DFT results

[rev-vdW-DF2] Mo(C6H6) adsorbed on the Mo(321) surface: shortest bond from adsorbate Mo to surface Mo = 2.41 Å, shortest bond from adsorbate C to surface Mo = 2.19 Å, Mo-C bond length within the adsorbate = 2.64 Å, longest C-C bond length within the adsorbate = 1.48 Å
[transition-state theory on rev-vdW-DF2//r2SCAN+rVV10] pristine Ru(0001), reaction RuCp2 → C10H9Ru* + H* (by C-H scission; RuCp2 = bis(cyclopentadienyl)ruthenium) at a full inhibitor layer of butanethiol (bound by BuSH → C4H9S* + ½ H2; 5.7 per nm²), 1.57 nm² cell, gas at 10 Pa (remark: not checked against measurements; from a constrained structure, not a true saddle; with estimated vibrations): log10 of the rate constant of the reaction from the adsorbed state in s⁻¹ (250 °C) = -48.2
[HSE06-D3(BJ)//r2SCAN+rVV10] α-cristobalite SiO2(101) with 4.9 single silanols per nm², reaction O-SiHCl2* + H2O + H2O → O-SiHCl(OH)* + HCl + H2O (co-reactant's ligand exchange; following O-H* + SiHCl3 → O-SiHCl2* + HCl; the grafted Si is bonded to one O of the surface), 1.63 nm² cell (remark: not checked against measurements): co-adsorption energy of both molecules before reaction (negative if bound) = -1.25 eV, reaction energy (from the separated reactants to the separated products) = -0.30 eV, reaction energy (from the separated reactants to the separated products, at the best site found) = -0.34 eV, reaction energy (from the separated reactants to the adsorbed products, before desorption) = -1.14 eV, desorption energy of both gaseous products = 0.84 eV
[r2SCAN with HSE06 band edges] rutile GeO2 (P42/mnm, no. 136), sulfur at the oxygen position (SO): highest stable charge = 2 e, lowest stable charge = 0.00 e
[rev-vdW-DF2//r2SCAN+rVV10] rearranged form of bare monoclinic HfO2(001), after replacing 8.5 O per nm² by S, reaction O(surface) + H2S(g) → S(surface) + H2O(g), 1.05 nm² cell (remark: not checked against measurements; a rebuilt layer, which a real surface needn't reach): mean reaction energy (from zero up to this coverage) = 0.25 eV, mean reaction energy (from 5.7 per nm² up to this coverage) = 0.79 eV
[rev-vdW-DF2] AlH2(N(CH3)2) adsorbed on Al-terminated Al3Ti(110) (remark: this method missed its lab check; some starts fell apart, so it may be short-lived): adsorption energy (negative if bound) = -2.26 eV, formation energy (against Al(s), CH4(g), NH3(g) and H2(g)) = 0.11 eV
[PBEsol] rhombohedral ZnInGaO4 (R3m, no. 160), arsenic at the indium position (AsIn), ordered model, neutral: distance from As to O (the 5th to 6th nearest O) = 2.21 Å, stretching force constant between As and O (the 5th to 6th nearest O) = -0.3 eV/Å²
[rev-vdW-DF2 with spin-orbit coupling] 5-layer stack of GaSe in AbbA CaaC AbbA CaaC AbbA stacking, sites lettered from the bottom, anions in capitals (remark: not checked against measurements): mean electrostatic potential at layer 2's atoms minus layer 1's (from the bottom) = 37.6 mV, mean electrostatic potential at layer 3's atoms minus layer 2's (from the bottom) = -24.8 mV, mean electrostatic potential at layer 4's atoms minus layer 3's (from the bottom) = 24.8 mV, mean electrostatic potential at layer 5's atoms minus layer 4's (from the bottom) = -37.6 mV
[ωB97M-V//ωB97X-D3(BJ)] the gas-phase dissociation CrO2H(OiPr) → CrO2H + OiPr (remark: not checked against measurements; the double hybrid and the other functionals disagree): bond dissociation energy at 0 K = 3.52 eV
[G0W0@r2SCAN + r2SCAN relaxation energies] hexagonal La2O3 (P-3m1, no. 164), platinum at an interstitial site (Pt_i) (remark: a lower state may be missing; spin-orbit coupling matters here, and is left out; less sure for a partly filled d or f shell; r2SCAN misplaces the host's 4f levels; the host's gap may be too narrow; not converged with the cell's size; not checked against measurements): transition level above valence band (+2/0) = 2.35 eV
[HSE06 (partly with r2SCAN force constants) + T-matrix and Boltzmann transport] cubic C (Fd-3m, no. 227), substitutional gold impurity (AuC), charge -1, 2 unpaired electrons, no free-carrier scattering, 1e20 defects/cm³ (remark: the same calculation in r2SCAN missed its lab check on dopants that give free carriers; leaves out scattering by the defect's spin or reorientation; rough, as its spin state depends on the k-points): lattice thermal conductivity at 300 K (with only the defect's mass change) = 519 W/(m K), lattice thermal conductivity at 300 K (with only the defect's force-constant change) = 430 W/(m K)
[RPBE//rev-vdW-DF2] reaction Ir(MeCp)* + O* → Ir* + cyclo[C(CH3)(O)CHCHCHCH]* on Ir(211) (remark: the saddle is only one stage's, and another may be higher; the barrier may be too low, as DFT didn't follow the whole path; DFT didn't follow the whole path): activation barrier from the separately adsorbed reactants = 3.28 eV
[r2SCAN+rVV10//rev-vdW-DF2] SiI2CH2CHCH2(ads) → SiICH2CHCH2(ads) + I(ads) on Si-terminated CoSi2(111) (remark: the same calculation in rev-vdW-DF2 missed its lab check): activation barrier from the adsorbed reactant = 0.21 eV
[ωB97M-V/SMD//B3LYP-D4] the aqueous oxidation of the Si-B bond of SiH2(OH)-BH3⁻ (a cluster model of boron-doped silicon) by H2O2, 3 further explicit waters, etchant at 1 mol/L, one-step oxidation (remark: this method missed its lab check; probably too high, as this functional overestimates saddles with a long O-O bond): Gibbs energy of the transition state relative to the separated reactants (Si-O forms, B-O forms, Si-B breaks, O-O breaks and H transfer, 25 °C) = 143.8 kJ/mol
[r2SCAN with semicore states] amorphous phase of In-Ga-Zn-O with 3:1:1 cation stoichiometry, O atom (bonded to 1 In and 2 Ga at 1.83 to 2.21 Å), defect-free, quenched sample 3 (remark: such values missed their lab check; a learned potential made the glass): quadrupole coupling C_Q of ¹⁷O = 4.94 MHz
[r2SCAN molecular dynamics] bare Si(100), with buckled dimers (p(2×2)), recoil ejection of Si from the surface, kick 25° from the outward normal at a random open azimuth to the Si atom, which has 3 Si-Si bonds to the surface and is outermost, 1.18 nm² cell at 0 K, one trajectory after a recoil of 9.555 eV: gain in potential energy (at 79.77 fs) = 6.34 eV, gain in potential energy (at 104.48 fs) = 6.89 eV
[r2SCAN-D4//ωB97X-D3(BJ)] gas-phase reaction HN(CH3)2 + cyclo[NHSiH2NHSiH2] → CH3N(CH3)SiH2NHSiH2NH2, second reactant: a molecular model of a silazane ring of two Si; surface modeled: silicon nitride (remark: not checked against measurements; a structure keeps a stray imaginary mode): reaction enthalpy at 298 K = -96.4 kJ/mol
[LDA on r2SCAN+rVV10 geometries] a shorted capacitor of tetragonal (P4mm) KNbO3 (001) between RuO2-ended SrRuO3(001) electrodes, 17 cation planes thick, ending in KO, cubic perovskite SrRuO3 strained to fit the film, abrupt single-domain model (remark: the same calculation in HSE06 missed its lab check; sensitive to spin; a band edge may be pinned at the Fermi level): electron barrier (interface that the polarization points away from) = 0.86 eV, electron barrier (interface that the polarization points toward) = 0.05 eV, hole barrier (interface that the polarization points away from) = 0.65 eV, hole barrier (interface that the polarization points toward) = 1.47 eV
[RPBE//rev-vdW-DF2] CH3C(CH2)CH2 adsorbed on the Cu(111) surface (remark: the same calculation in rev-vdW-DF2 missed its lab check): formation energy (against CH4(g) and H2(g)) = 4.88 eV
[rev-vdW-DF2 on r2SCAN+rVV10 geometries] amorphous SiOCN network in which 11% of the atoms are hydrogen (simulation cell Si40O40N18C10H14), one triplet O2 molecule, at one cell's bottleneck, in a ring of 11 Si, 1 C, 3 N and 7 O atoms, centred 2.2 Å from the nearest atom of the undisturbed glass, closest contact O to H 2.36 Å (remark: not checked against measurements; the glass is a bond-switching model; the search can miss sites where the gas takes an electron or reacts): barrier to permeation (highest point of the easiest path through the glass, relative to the free gas) = 0.14 eV, barrier to diffusion (highest point of the easiest path through the glass, relative to the lowest site) = 0.41 eV
[r2SCAN-D4//ωB97X-D3(BJ)] gas-phase dissociation InCl3(OMe2) → InCl2(OMe2) + Cl (remark: not checked against measurements): bond dissociation energy at 0 K = 3.89 eV
[rev-vdW-DF2//r2SCAN+rVV10] clean Si(001)-2×1 with a single Ge atom at the nearest non-bonded equivalent surface site, reaction SiH2Cl2(g) → SiHCl2* + H* (dissociative adsorption) at the two atoms of one dimer (bare Si and bare Si), 2.36 nm² cell (remark: not checked against measurements): adsorption energy before reaction (negative if bound) = -0.49 eV, reaction energy (from the separated reactants to the product) = -2.17 eV
[LC-ωPBE-D3(BJ)/SMD//B3LYP-D4] Ga–As bond oxidation in GaCl2(H2O)-AsH2 (GaAs cluster model) by aqueous Br2, 3 further explicit waters, etchant at 1 mol/L, multistep oxidation (remark: this method missed its lab check; in ωB97M-V/SMD it lies below a neighboring minimum, so is no barrier from that side; includes the metal's uptake of water; the metal may hold too few waters): Gibbs energy of the fifth transition state relative to the separated reactants (H transfer, 25 °C) = -142.3 kJ/mol
[ωB97M-V//ωB97X-D3(BJ)] SiCl2⁺ + AsH3 + 2e⁻ channel in electron ionization of gas-phase SiCl2(AsH3) (remark: not checked against measurements): thermochemical threshold energy at 0 K = 9.77 eV